Computed values

formula & system & functional & remark & energy relative to the polar Pca21 phase [meV per formula unit] \\
\hline
O-deficient Mg-doped monoclinic Hf₀.₅Zr₀.₅O₂ (P21/c), 3.12% of cations replaced by Mg, 1.56% of O sites vacant to balance the dopant and 1.56% more vacant and uncompensated & no applied stress, one SQS realization with cell contents Zr₁₆Hf₁₅MgO₆₂ & r²SCAN & not checked against measurements & -47.3 \\
Hf₀.₇₅Zr₀.₂₅O₂ in the tetragonal P42/nmc structure with La replacing 6.25% of the cations, charge-balanced by vacancies on 1.56% of the O sites & no applied stress, one SQS realization with cell contents Hf₂₃Zr₇La₂O₆₃ & r2SCAN+rVV10 & this method missed its lab check; the tetragonal cell is distorted, and is tetragonal only on average & 29.6 \\
HfO₂ in the monoclinic P21/c phase, anion-doped with S on 1.56% of anion sites & Hf₃₂O₆₃S cell at its equilibrium lattice parameters & HSE06 on r2SCAN+rVV10 geometries & not checked against measurements & -67.7 \\